DFT results

| crystal | symmetry | system | method | result | experimental value |
|---|---|---|---|---|---|
| Ca2 Mg3 Pd1 | R-3m, rhombohedral | - | r²SCAN | a 6.015 Å; lattice parameter c 14.13 Å; mass density 2.919 g cm⁻³; nearest-neighbor distance averaged over all atoms 3.082 Å | - |
| Si4 Ti3 V1 | Pmmm, orthorhombic | - | r²SCAN | a 3.525 Å; lattice parameter b 4.209 Å; lattice parameter c 7.541 Å; mass density 4.554 g cm⁻³; nearest-neighbor distance averaged over all atoms 2.568 Å | - |
| Au3InSb2 | I4/mmm | - | r²SCAN | a 3.974 Å; lattice parameter c 17.62 Å; mass density 11.33 g cm⁻³; nearest-neighbor distance averaged over all atoms 2.780 Å | - |
| chalcopyrite copper aluminium disulphide | - | under uniaxial strain of +3% in the [001] direction | r²SCAN | a 5.234 Å; lattice parameter c 10.79 Å; mass density 3.474 g cm⁻³; nearest-neighbor distance averaged over all atoms 2.281 Å; minimum first-shell coordination distance d$_{min}$ of Cu 2.310 Å; d$_{max}$ from Cu to its first coordination shell 2.310 Å | unstrained CuAlS2 (I-42d): density = 3.45 g/cm³; unstrained CuAlS2 (chalcopyrite, I-42d): a = 5.334, c = 10.444 Å |